With r²SCAN, we obtain for AuNiBi₂ (P3̄m1, no. 164) a lattice constant a of 4.363 Å, a lattice constant c of 5.450 Å, a density of 12.45 g/cm³, a mean distance to the nearest neighbour of 2.747 Å and a shortest distance between two atoms of 2.725 Å. With r²SCAN, we obtain for N_O in NiTeO₂ (R3̄m, no. 166) (1/16 substitution) a lattice constant a of 3.132 Å, a lattice constant c of 18.53 Å, a mean distance from the doped site to its 4 nearest neighbours of 2.023 Å and a change in volume per atom of -0.628 %. Calculations on MgCd₅Se₄Te₂ (P3m1, no. 156) with r²SCAN yield a lattice constant a of 4.421 Å and a lattice constant c of 21.65 Å. With r²SCAN, we obtain for Fe₂PtPdNi₂ (P4/mmm, no. 123) a lattice constant a of 2.662 Å, a lattice constant c of 10.78 Å, a density of 11.53 g/cm³, a mean distance to the nearest neighbour of 2.546 Å and a shortest distance between two atoms of 2.493 Å. With r²SCAN, we obtain for Ge₆SSe₄Te (P3m1, no. 156) a lattice constant a of 3.940 Å and a lattice constant c of 21.35 Å. Calculations on Ag_Cu in YCuF₆ (R3̄, no. 148) (1/4 substitution) with r²SCAN yield a lattice constant a of 5.201 Å, a lattice constant c of 14.42 Å, a mean distance from the doped site to its 6 nearest neighbours of 2.054 Å and a change in volume per atom of 2.507 %. With r²SCAN, we obtain for BaIrCu (C2/m, no. 12) a lattice constant a of 11.76 Å, a lattice constant b of 4.446 Å and a lattice constant c of 6.153 Å. Calculations on Zr_Nb in gallium niobate (GaNbO₄) (I4̄, no. 82) (1/4 substitution) with r²SCAN yield a lattice constant a of 5.983 Å, a lattice constant c of 8.595 Å, a mean distance from the doped site to its 4 nearest neighbours of 1.950 Å and a change in volume per atom of 2.235 %. With r²SCAN, we obtain for Mg3Ir2CuIn3 (P-62m) a lattice constant a of 7.635 Å, a lattice constant c of 3.151 Å, a density of 9.033 g/cm³, a mean distance to the nearest neighbour of 2.749 Å and a shortest distance between two atoms of 2.681 Å. With GGA-PBEsol, we obtain for Li₂ScMnSe₄ (P2/m, no. 10) a lattice constant a of 6.434 Å, a lattice constant b of 3.742 Å and a lattice constant c of 6.639 Å. Calculations on CoZnSb (F4̄3m, no. 216) with r²SCAN yield a lattice constant a of 5.846 Å. Calculations on Cu substituting for Ga in LaRh2GaGe (I4mm) (1 in 5) with r²SCAN yield a lattice constant a of 4.247 Å, a lattice constant c of 10.33 Å, a mean distance from the doped site to its 5 nearest neighbours of 2.542 Å and a change in volume per atom of -0.788 %. With r²SCAN, we obtain for Hf substituting for Ta in TaVO5 (Pnma) (1 in 4) a lattice constant a of 11.99 Å, a lattice constant b of 5.584 Å, a lattice constant c of 7.038 Å, a mean distance from the doped site to its 6 nearest neighbours of 2.051 Å and a change in volume per atom of 1.844 %. With r²SCAN, we obtain for N substituting for O (site 1 of 3) in FeSeO3F (P21/c) (1 in 24) (remark: not the ground state) a lattice constant a of 5.013 Å, a lattice constant b of 5.137 Å, a lattice constant c of 12.37 Å, a mean distance from the doped site to its 2 nearest neighbours of 1.778 Å and a change in volume per atom of -0.621 %. With r²SCAN, we obtain for YAu₈Al₄ (P1̄, no. 2) a lattice constant a of 5.518 Å, a lattice constant b of 7.006 Å and a lattice constant c of 7.006 Å. Calculations on Fe_Al in RhGa₄Al (I4/mcm, no. 140) (Fe doping level: 25%) with r²SCAN yield a lattice constant a of 6.309 Å, a lattice constant c of 9.791 Å, a mean distance from the doped site to its 2 nearest neighbours of 2.520 Å and a change in volume per atom of -1.164 %. With r²SCAN, we obtain for BaCaAg₂Zn₂ (C2/m, no. 12) a lattice constant a of 8.176 Å, a lattice constant b of 4.716 Å and a lattice constant c of 7.901 Å. With r²SCAN, we obtain for Al_Cd (site 5 of 7) in Cd₇STe₆ (R3m, no. 160) (1/21 substitution) a lattice constant a of 4.583 Å, a lattice constant c of 77.99 Å, a mean distance from the doped site to its 4 nearest neighbours of 2.569 Å and a change in volume per atom of 0.106 %. With r²SCAN, we obtain for ScHf₂Mn₉ (C2/m, no. 12) (remark: doubtful: the cell may not be fully relaxed) a lattice constant a of 9.033 Å, a lattice constant b of 5.215 Å and a lattice constant c of 8.550 Å. With GGA-PBEsol, we obtain for a (110)-oriented film of TaCuZn₂ (≈8-Å-thick layer) a lattice constant a of 3.948 Å, a lattice constant b of 7.153 Å, a mean distance to the nearest neighbour of 2.558 Å and a height between the outermost atoms of 5.928 Å. With r²SCAN, we obtain for Pb substituting for In in La3RhPt2In3 (P31m) (1 in 9) a lattice constant a of 7.790 Å, a lattice constant c of 4.094 Å, a mean distance from the doped site to its 12 nearest neighbours of 3.255 Å and a change in volume per atom of 0.417 %. With r²SCAN, we obtain for CsMg₄As₃ (P4/mmm, no. 123) a lattice constant a of 4.469 Å and a lattice constant c of 10.82 Å. With GGA-PBEsol, we obtain for Nb_V in L12 VPd₃ (1/8 substitution) a lattice constant a of 3.850 Å, a mean distance from the doped site to its 12 nearest neighbours of 2.731 Å and a change in volume per atom of 0.940 %. With HSE, we obtain for InAl₄Sb₅ (I4̄m2, no. 119) a lattice constant a of 4.415 Å, a lattice constant c of 31.20 Å, a density of 4.541 g/cm³, a mean distance to the nearest neighbour of 2.690 Å and a shortest distance between two atoms of 2.673 Å. Calculations on In_Zn in Mg₅ZnO₆ (P3̄m1, no. 164) (1/4 substitution) with r²SCAN yield a lattice constant a of 3.003 Å, a lattice constant c of 14.77 Å, a mean distance from the doped site to its 6 nearest neighbours of 2.226 Å and a change in volume per atom of 2.617 %. With r²SCAN, we obtain for Cd_Cu (next to 8 In and 2 Ni) in NiAgCu₂In₈ (C222, no. 21) (1/6 substitution) a lattice constant a of 5.362 Å, a lattice constant b of 9.523 Å, a lattice constant c of 9.539 Å, a mean distance from the doped site to its 10 nearest neighbours of 2.898 Å and a change in volume per atom of 1.985 %. With r²SCAN, we obtain for Sc₄In₂Al₂ON₇ (R3m, no. 160) (dopants on mutually distant sites) a lattice constant a of 6.256 Å, a lattice constant c of 30.91 Å and a shortest distance between the two O atoms of 4.204 Å. With GGA-PBEsol, we obtain for Si_Ga in V₂Ni₉Ga (P4/mmm, no. 123) (1/4 substitution) a lattice constant a of 3.508 Å, a lattice constant c of 10.53 Å, a mean distance from the doped site to its 12 nearest neighbours of 2.474 Å and a change in volume per atom of -0.383 %. With r²SCAN, we obtain for Bi_Mg in CaTi2O4-type magnesium aluminate (1/10 substitution) a lattice constant a of 2.811 Å, a lattice constant b of 9.264 Å, a lattice constant c of 9.460 Å, a mean distance from the doped site to its 6 nearest neighbours of 2.361 Å and a change in volume per atom of 3.277 %. With HSE, we obtain for antimony selenide (Sb₂Se₃) (P2₁/m, no. 11) a lattice constant a of 6.924 Å, a lattice constant b of 4.007 Å, a lattice constant c of 10.88 Å, a density of 5.327 g/cm³, a mean distance to the nearest neighbour of 2.674 Å and a β of the conventional cell of 97.19 °. In the lab, Sb2Se3 (Pnma) shows a density of 5.81 g/cm³ (300 K). With r²SCAN, we obtain for HfPd₆In (P4/mmm, no. 123) a lattice constant a of 3.993 Å and a lattice constant c of 7.976 Å. Calculations on La_Ba in BaSrGeO₄ (P2₁/m, no. 11) (La doping level: 25%) with r²SCAN yield a lattice constant a of 5.832 Å, a lattice constant b of 6.048 Å and a lattice constant c of 7.208 Å.